Simulation summary

Within r2SCAN meta-GGA, Ca1 Si3 Zn4 [#123] is found to have a Drude plasma frequency of 3.60 eV, an rms Fermi velocity ⟨v_F²⟩^(1/2) of 7.38 ×10⁵ m/s, a ρ_0λ product of 30.0 ×10⁻¹⁶ Ω m², an ω_p,min of 3.01 eV, an ω_p,max of 3.86 eV and a ρ_0λ along the best axis of 27.4 ×10⁻¹⁶ Ω m².

Al1 I6 K2 O18 [#148] was studied in r2SCAN meta-GGA, where its Drude plasma frequency equals 0.47 eV, its rms Fermi velocity ⟨v_F²⟩^(1/2) equals 0.70 ×10⁵ m/s, its ρ_0λ product equals 184 ×10⁻¹⁶ Ω m², its ω_p,min equals 0.33 eV, its ω_p,max equals 0.52 eV and its ρ_0λ along the best axis equals 156 ×10⁻¹⁶ Ω m².

Au4 Cu5 [#2] was studied in r2SCAN meta-GGA, where its Drude plasma frequency equals 7.55 eV, its rms Fermi velocity ⟨v_F²⟩^(1/2) equals 10.6 ×10⁵ m/s, its ρ_0λ product equals 9.45 ×10⁻¹⁶ Ω m², its ω_p,min equals 7.09 eV, its ω_p,max equals 7.97 eV and its ρ_0λ along the best axis equals 8.56 ×10⁻¹⁶ Ω m².

Ce6 Mg23 Si1 [#225] was studied in r2SCAN meta-GGA, where its Drude plasma frequency equals 1.98 eV, its rms Fermi velocity ⟨v_F²⟩^(1/2) equals 2.44 ×10⁵ m/s, its ρ_0λ product equals 35.1 ×10⁻¹⁶ Ω m² and its spin polarization of the current equals 6 %.